- hexagonal In2Sr (P63/mmc): HSE06 with spin–orbit coupling undoped conductivity over relaxation time (300 K) 54 ×10¹⁸ per Ω m s, undoped conductivity over relaxation time (600 K) 57 ×10¹⁸ per Ω m s, undoped conductivity over relaxation time (900 K) 63 ×10¹⁸ per Ω m s
- rhombohedral B6Ga4O15 (R3): DFT (r2SCAN) refractive indices for light polarised (across c) 1.645, refractive indices for light polarised (along c) 1.707
- orthorhombic BaP10 (Cmc21): DFT (r2SCAN) mean phonon frequency (Ba) 63 cm-1, mean phonon frequency (P) 290 cm-1
- YPdGa (Pnma): DFT (r2SCAN) (remark: without LO-TO splitting) top optical phonon 208 cm-1
- rhombohedral Mn3O6W (R3): r²SCAN+U highest phonon frequency 776 cm-1, highest longitudinal phonon frequency at gamma 776 cm-1, mean phonon frequency 328 cm-1, Debye temperature of the mean phonon frequency 629 K, widest phonon gap 51 cm-1, zero point energy 61.0 meV/atom
- orthorhombic aluminum thiophosphate (AlPS4) (I222), 600 K: r²SCAN+rVV10 median free path (heat carriers) 8.9 nm, median speed (heat carriers) 5.0 km/s, median lifetime (heat carriers) 1.6 ps
- rhombohedral Ba6Nb4O18Sn (R-3m), electrons in the conduction band: r²SCAN with spin–orbit coupling Seebeck coefficient at 300 K (doping 1e+18 per cm³) -751 μV/K, Seebeck coefficient at 300 K (doping 1e+19 per cm³) -553 μV/K, Seebeck coefficient at 300 K (doping 1e+20 per cm³) -357 μV/K, Seebeck coefficient at 300 K (doping 1e+21 per cm³) -167 μV/K
- monoclinic tungsten trioxide (P21/c): DFT (r2SCAN) static permittivity 87; vs expt.: static permittivity = 300